compound, symmetry, system, theory, atomic spin population (Voronoi partitioning) [electrons]
diamond cubic Si, "Fd-3m, cubic", "Al-Al pair (Al_{Si}–Al_{Si}), charge -1, spin 1/2, about D3d symmetry, nucleus: Si with 4 Si at 2.35 to 2.36 Å, 5.86 Å from the atom with the most spin, mean of 6 alike", PBEsol on HSE06 geometries, 0.012